Computed values

r2SCAN predicts that V2Hf2GeSi in P4mm has a lightness in the CIE L*a*b* color space of 79, a colour parameter a* of 0.00, a colour coordinate b* of 2 and a C* of 2. r2SCAN+rVV10 gives BaSrNiRh in R3m a lightness in the CIE L*a*b* color space of 74, a colour parameter a* of -5, a colour coordinate b* of 0.00 and a C* of 5. r2SCAN predicts that Sr2Ag3 in Immm has a lightness in the CIE L*a*b* color space of 84, a colour parameter a* of 2, a colour coordinate b* of 2 and a C* of 3. r2SCAN predicts that intermetallic HfRh4Zn3 in P4/mmm has a lightness in the CIE L*a*b* color space of 77, a colour parameter a* of -2, a colour coordinate b* of 1 and a C* of 2. r2SCAN predicts that cobalt platinum silicide (CoPtSi4) in R-3m has a lightness in the CIE L*a*b* color space of 66, a colour parameter a* of 0.00, a colour coordinate b* of -1 and a C* of 1. r2SCAN+rVV10 predicts that Ba2CaAu3Bi4 in P-4m2 has a lightness in the CIE L*a*b* color space of 72, a colour parameter a* of 0.00, a colour coordinate b* of -3 and a C* of 3. r2SCAN predicts that intermetallic SrAcPd2 in Amm2 has a lightness in the CIE L*a*b* color space of 72, a colour parameter a* of 2, a colour coordinate b* of -1 and a C* of 2. r2SCAN+rVV10 predicts that barium indium arsenide (BaInAs) in Pnma has a lightness in the CIE L*a*b* color space of 71, a colour parameter a* of -1, a colour coordinate b* of -1 and a C* of 1.